According to r2SCAN+SOC, the triclinic thallium antimony disulfide(001) surface (film thickness 11.2 Å) has a VBM depth below vacuum of 5.36 eV.
According to r2SCAN+D3(BJ), an isolated sheet of CuAsSe2 (space group Pnma) (1 monolayer) has an electron affinity (EA) of 4.49 eV.